Computed values

the transition state of the gas-phase protolysis IrCl3 + N2H4 → Ir(NH2NH)Cl2 + HCl, triplet path, step 2 of 2 by ωB97X-D3(BJ) -> r_Ir–Cl (bond cleaved in the reaction) 3.99 Å, Mayer bond order of the Ir–Cl bond broken in the reaction 0.05, r_H–N (bond cleaved in the reaction) 1.18 Å, Mayer bond order of the H–N bond broken in the reaction 0.57, distance between the Ir and N atoms that become bonded in the reaction 2.03 Å, iridium-nitrogen bond order from Mayer analysis for the bond that the reaction forms 1.26
transition state for the gas-phase abstraction reaction IrCl(CO)3 + SiH3 → Ir(CO)3 + SiH3Cl, doublet PES by ωB97X-D3(BJ) -> Ir···Cl separation in the bond undergoing cleavage 2.45 Å, Mayer bond order of the breaking Ir–Cl bond 0.37, length of the developing silicon–chlorine bond 2.23 Å, Mayer bond order of the forming Si-Cl bond 0.81